First-principles data

Calculations on a neutral Pb atom on Si's site in clean Si(001)-2×1, with its top layer of P (2.36 nm² cell) with r2SCAN+rVV10 (remark: this method missed its lab check; includes a rearrangement of the surface) yield a segregation energy from the ninth to the third atomic layer (under a dimer row), negative if favourable of 0.46 eV.